Calculated properties

a fit to the RPA's screening (on r2SCAN's bands) predicts that InAl3N4 [Pmn21] has an inverse screening length of 1.37 Å⁻¹. a fit to the RPA's screening (on r2SCAN's bands) gives Ga$_5$In$_3$O$_{20}$Zn$_8$ [R3m] an inverse screening length of 1.41 Å⁻¹. a fit to the RPA's screening (on r2SCAN's bands) gives As$_{11}$BiGa$_{12}$ [P3m1] an inverse screening length of 1.18 Å⁻¹. a fit to the RPA's screening (on r2SCAN's bands) predicts that AlAs$_4$CuSi$_2$ [I$\bar{4}$] has an inverse screening length of 1.22 Å⁻¹. a fit to the RPA's screening (on r2SCAN's bands) gives Al$_2$N$_4$Sr$_3$ [Pnna] an inverse screening length of 1.32 Å⁻¹. a fit to the RPA's screening (on r2SCAN's bands) predicts that H$_{12}$MgRb$_2$Si$_2$Zn$_2$ [R$\bar{3}$m] has an inverse screening length of 1.12 Å⁻¹. a fit to the RPA's screening (on r2SCAN's bands) predicts that As$_2$Ca$_8$Cd$_2$S$_7$ [R$\bar{3}$m] has an inverse screening length of 1.26 Å⁻¹. a fit to the RPA's screening (on r2SCAN's bands) gives Cd$_5$Hg$_5$S$_8$Te$_2$ [P2$_1$] an inverse screening length of 1.18 Å⁻¹. a fit to the RPA's screening (on r2SCAN's bands) gives DyO$_6$Tm$_3$ [Ia$\bar{3}$] an inverse screening length of 1.37 Å⁻¹.